First-principles data

r2SCAN meta-GGA gives Ba2PdCuAl6 (R-3m) a mean atoms-in-molecules (AIM) basin volume for Ba of 28.4 Å3, a mean atoms-in-molecules (AIM) basin volume for Pd of 37.4 Å3, a mean atoms-in-molecules (AIM) basin volume for Cu of 25.1 Å3 and a mean atoms-in-molecules (AIM) basin volume for Al of 18.1 Å3.
r2SCAN meta-GGA predicts that LaPt2Sn2 (P21/m) has a mean atoms-in-molecules (AIM) basin volume for La of 22.9 Å3, a mean atoms-in-molecules (AIM) basin volume for Pt of 25.4 Å3 and a mean atoms-in-molecules (AIM) basin volume for Sn of 20.1 Å3.
r2SCAN meta-GGA gives Ba$_4$PdIn$_3$ (Pmm2) a mean atoms-in-molecules (AIM) basin volume for Ba of 34.6 Å3, a mean atoms-in-molecules (AIM) basin volume for Pd of 39.1 Å3 and a mean atoms-in-molecules (AIM) basin volume for In of 45.1 Å3.
r2SCAN meta-GGA gives MnPtAu$_2$ (I4/mmm) a mean atoms-in-molecules (AIM) basin volume for Mn of 10.7 Å3, a mean atoms-in-molecules (AIM) basin volume for Pt of 17.9 Å3 and a mean atoms-in-molecules (AIM) basin volume for Au of 18.4 Å3.
r2SCAN+rVV10 gives K2MgBr6 (C2/m) a mean atoms-in-molecules (AIM) basin volume for K of 21.4 Å3, a mean atoms-in-molecules (AIM) basin volume for Mg of 6.2 Å3 and a mean atoms-in-molecules (AIM) basin volume for Br of 38.5 Å3.
r2SCAN+rVV10 gives Rb$_2$MnZrSe$_4$ (Fddd) a mean atoms-in-molecules (AIM) basin volume for Rb of 31.0 Å3, a mean atoms-in-molecules (AIM) basin volume for Mn of 15.3 Å3, a mean atoms-in-molecules (AIM) basin volume for Zr of 15.7 Å3 and a mean atoms-in-molecules (AIM) basin volume for Se of 43.4 Å3.
r2SCAN meta-GGA gives V3Fe4 (R-3) a mean atoms-in-molecules (AIM) basin volume for V of 10.6 Å3 and a mean atoms-in-molecules (AIM) basin volume for Fe of 13.9 Å3.
r2SCAN meta-GGA gives La$_4$Ir$_2$In$_5$ (P2/m) a mean atoms-in-molecules (AIM) basin volume for La of 23.2 Å3, a mean atoms-in-molecules (AIM) basin volume for Ir of 26.0 Å3 and a mean atoms-in-molecules (AIM) basin volume for In of 31.3 Å3.
r2SCAN meta-GGA predicts that Zr$_4$ZnC$_2$ (Cmcm) has a mean atoms-in-molecules (AIM) basin volume for Zr of 14.9 Å3, a mean atoms-in-molecules (AIM) basin volume for Zn of 24.1 Å3 and a mean atoms-in-molecules (AIM) basin volume for C of 15.6 Å3.
r2SCAN+U predicts that Ni$_3$OF$_5$ (P1) has a mean atoms-in-molecules (AIM) basin volume for Ni of 8.6 Å3, a mean atoms-in-molecules (AIM) basin volume for O of 12.4 Å3 and a mean atoms-in-molecules (AIM) basin volume for F of 12.2 Å3.
r2SCAN meta-GGA gives Ba$_{10}$TiRu$_4$O$_{20}$ (Fmm2) a mean atoms-in-molecules (AIM) basin volume for Ba of 22.7 Å3, a mean atoms-in-molecules (AIM) basin volume for Ti of 6.9 Å3, a mean atoms-in-molecules (AIM) basin volume for Ru of 10.6 Å3 and a mean atoms-in-molecules (AIM) basin volume for O of 13.0 Å3.
r2SCAN meta-GGA predicts that Ti2Te (Cmcm) has a mean atoms-in-molecules (AIM) basin volume for Ti of 13.8 Å3 and a mean atoms-in-molecules (AIM) basin volume for Te of 27.0 Å3.
r2SCAN meta-GGA predicts that Na$_3$CuH$_4$ (Pmn2$_1$) has a mean atoms-in-molecules (AIM) basin volume for Na of 10.5 Å3, a mean atoms-in-molecules (AIM) basin volume for Cu of 21.1 Å3 and a mean atoms-in-molecules (AIM) basin volume for H of 13.8 Å3.
r2SCAN meta-GGA predicts that BaLa$_4$In$_5$ (P4/mmm) has a mean atoms-in-molecules (AIM) basin volume for Ba of 30.5 Å3, a mean atoms-in-molecules (AIM) basin volume for La of 26.6 Å3 and a mean atoms-in-molecules (AIM) basin volume for In of 37.4 Å3.
r2SCAN meta-GGA gives Fe$_2$As$_3$ (R$\bar{3}$c) a mean atoms-in-molecules (AIM) basin volume for Fe of 10.8 Å3 and a mean atoms-in-molecules (AIM) basin volume for As of 19.3 Å3.
r2SCAN meta-GGA gives CuAu4Si (P4/mmm) a mean atoms-in-molecules (AIM) basin volume for Cu of 11.0 Å3, a mean atoms-in-molecules (AIM) basin volume for Au of 21.0 Å3 and a mean atoms-in-molecules (AIM) basin volume for Si of 10.8 Å3.
r2SCAN meta-GGA gives Zr$_4$TaZn$_5$ (P4/mmm) a mean atoms-in-molecules (AIM) basin volume for Zr of 16.6 Å3, a mean atoms-in-molecules (AIM) basin volume for Ta of 17.9 Å3 and a mean atoms-in-molecules (AIM) basin volume for Zn of 18.8 Å3.
r2SCAN meta-GGA gives Y3Al2Ge4 (C2/m) a mean atoms-in-molecules (AIM) basin volume for Y of 16.3 Å3, a mean atoms-in-molecules (AIM) basin volume for Al of 10.1 Å3 and a mean atoms-in-molecules (AIM) basin volume for Ge of 31.4 Å3.
r2SCAN meta-GGA gives MgGa$_2$GeN$_4$ (I$\bar{4}$2m) a mean atoms-in-molecules (AIM) basin volume for Mg of 5.1 Å3, a mean atoms-in-molecules (AIM) basin volume for Ga of 9.5 Å3, a mean atoms-in-molecules (AIM) basin volume for Ge of 8.8 Å3 and a mean atoms-in-molecules (AIM) basin volume for N of 14.8 Å3.
r2SCAN meta-GGA predicts that MgCu$_2$Ag (Pmmn) has a mean atoms-in-molecules (AIM) basin volume for Mg of 5.5 Å3, a mean atoms-in-molecules (AIM) basin volume for Cu of 15.9 Å3 and a mean atoms-in-molecules (AIM) basin volume for Ag of 20.5 Å3.
r2SCAN meta-GGA predicts that Ba$_3$Pt$_2$ZrO$_9$ (P6$_3$/mmc) has a mean atoms-in-molecules (AIM) basin volume for Ba of 22.5 Å3, a mean atoms-in-molecules (AIM) basin volume for Pt of 12.1 Å3, a mean atoms-in-molecules (AIM) basin volume for Zr of 9.7 Å3 and a mean atoms-in-molecules (AIM) basin volume for O of 12.6 Å3.
r2SCAN+U gives KTiVF$_6$ (C2/c) a mean atoms-in-molecules (AIM) basin volume for K of 20.6 Å3, a mean atoms-in-molecules (AIM) basin volume for Ti of 8.2 Å3, a mean atoms-in-molecules (AIM) basin volume for V of 10.9 Å3 and a mean atoms-in-molecules (AIM) basin volume for F of 16.5 Å3.
r2SCAN meta-GGA predicts that GdNi$_4$As$_2$ (P4$_2$/mnm) has a mean atoms-in-molecules (AIM) basin volume for Gd of 15.8 Å3, a mean atoms-in-molecules (AIM) basin volume for Ni of 11.9 Å3 and a mean atoms-in-molecules (AIM) basin volume for As of 17.3 Å3.
r2SCAN meta-GGA gives Y$_2$Ga$_3$Si$_2$ (C2/m) a mean atoms-in-molecules (AIM) basin volume for Y of 15.7 Å3, a mean atoms-in-molecules (AIM) basin volume for Ga of 19.7 Å3 and a mean atoms-in-molecules (AIM) basin volume for Si of 21.9 Å3.
r2SCAN meta-GGA predicts that Hg$_2$PO$_3$F (Ibam) has a mean atoms-in-molecules (AIM) basin volume for Hg of 27.9 Å3, a mean atoms-in-molecules (AIM) basin volume for P of 2.9 Å3, a mean atoms-in-molecules (AIM) basin volume for O of 15.2 Å3 and a mean atoms-in-molecules (AIM) basin volume for F of 17.2 Å3.
r2SCAN meta-GGA predicts that YScPd2Bi2 (Pm) has a mean atoms-in-molecules (AIM) basin volume for Y of 16.2 Å3, a mean atoms-in-molecules (AIM) basin volume for Sc of 12.6 Å3, a mean atoms-in-molecules (AIM) basin volume for Pd of 24.2 Å3 and a mean atoms-in-molecules (AIM) basin volume for Bi of 32.7 Å3.
r2SCAN meta-GGA predicts that RbPoO2(OH) (P-1) has a mean atoms-in-molecules (AIM) basin volume for Rb of 26.1 Å3, a mean atoms-in-molecules (AIM) basin volume for Po of 20.0 Å3, a mean atoms-in-molecules (AIM) basin volume for O of 17.5 Å3 and a mean atoms-in-molecules (AIM) basin volume for H of 2.2 Å3.
r2SCAN+U predicts that Rb$_2$LaCeO$_4$ (P2/m) has a mean atoms-in-molecules (AIM) basin volume for Rb of 25.1 Å3, a mean atoms-in-molecules (AIM) basin volume for La of 19.4 Å3, a mean atoms-in-molecules (AIM) basin volume for Ce of 18.8 Å3 and a mean atoms-in-molecules (AIM) basin volume for O of 16.8 Å3.
r2SCAN+rVV10 predicts that SrPb$_2$Sn$_3$Te$_6$ (C2/m) has a mean atoms-in-molecules (AIM) basin volume for Sr of 20.4 Å3, a mean atoms-in-molecules (AIM) basin volume for Pb of 28.1 Å3, a mean atoms-in-molecules (AIM) basin volume for Sn of 25.9 Å3 and a mean atoms-in-molecules (AIM) basin volume for Te of 41.5 Å3.
r2SCAN+rVV10 predicts that C₁₄H₁₃CoNO₇ (P1̄, triclinic) has a mean atoms-in-molecules (AIM) basin volume for N of 10.7 Å3, a mean atoms-in-molecules (AIM) basin volume for H of 4.7 Å3, a mean atoms-in-molecules (AIM) basin volume for Co of 9.2 Å3, a mean atoms-in-molecules (AIM) basin volume for C of 9.2 Å3 and a mean atoms-in-molecules (AIM) basin volume for O of 14.9 Å3.
r2SCAN+U predicts that MnV5(PO4)6 (P1) has a mean atoms-in-molecules (AIM) basin volume for Mn of 9.7 Å3, a mean atoms-in-molecules (AIM) basin volume for V of 8.3 Å3, a mean atoms-in-molecules (AIM) basin volume for P of 2.8 Å3 and a mean atoms-in-molecules (AIM) basin volume for O of 14.9 Å3.
r2SCAN meta-GGA gives YPt$_2$B$_2$C (I4/mmm) a mean atoms-in-molecules (AIM) basin volume for Y of 14.2 Å3, a mean atoms-in-molecules (AIM) basin volume for Pt of 18.4 Å3, a mean atoms-in-molecules (AIM) basin volume for B of 5.0 Å3 and a mean atoms-in-molecules (AIM) basin volume for C of 16.0 Å3.